## ordered MgZn₀.₅Cd₀.₅In (P4̄m2, No. 115)
HSE12s results
remark: doubtful: the cell and its end members may not have kept one structure
ΔH_mix relative to MgZnIn (F4̄3m) and MgCdIn (F4̄3m): -3.400 meV per atom